First-principles data

PbF₄ [I4/mmm] / r²SCAN+D3(BJ) / electron effective mass m* 0.67 mₑ
In₄Sb₃As [P-43m], neutral copper interstitial, 32 atoms per supercell, pure elements as reference / DFT-PBEsol (remark: doubtful) / E_form 1.13 eV